With PBEsol, we obtain for the band of the torsion of OH bonded to Hf (one mode per cell) at the reacting site after the step Hf-O-H* + SiMe3(NMe2) → Hf-O-SiMe3* + HNMe2 (earlier: HfCl4 binds at O-H and loses Cl as HCl, then H2O replaces the grafted group's Cl with OH, releasing HCl (three times)) on α-cristobalite SiO2(101) with 4.9 single silanols per nm² (1.6 nm² cell) (remark: not checked against measurements; another conformer than in r2SCAN+rVV10; a dipole slope is far from the other methods'; the product may have lower forms; less sure, as it couples to atoms that were held) an infrared intensity (per cell, field normal to the surface) of 7.4 km/mol.